Computed values

With r2SCAN molecular dynamics, we obtain for the recoil ejection of Ti from the surface of clean TiN(100) after substituting O for N at 11.2 nm⁻² (Ti atom 0.88 Å below the topmost atom, with 5 Ti-O bonds to the surface, recoil along the outward surface normal, 0.71 nm² cell, 0 K) (remark: not checked against measurements; the free atom's calculated spin isn't the real one's) a threshold recoil energy of 5.80 eV and a ratio of the threshold recoil energy to the frozen-atom removal energy of 0.96.
Calculations on the recoil ejection of GeHSiCl3 from the surface of dimerized Si0.5Ge0.5(100) (2×1) precovered with one H per dimer atom and loaded with an additional 3.3 HCl per nm² (outward-normal kick to the whole GeHSiCl3 group, 1 Ge-Ge and 1 Ge-Si bonds to the surface, Ge 3.46 Å below the highest atom, 1.22 nm² cell, 0 K) with r2SCAN molecular dynamics (remark: not checked against measurements; a weaker kick already tears the group apart; the threshold for a recoil of one of its atoms alone could be quite different) yield a threshold recoil energy (at which the Ge leaves as GeHCl3Si) of 9.81 eV and a ratio of the threshold recoil energy to the frozen-atom removal energy of 2.26.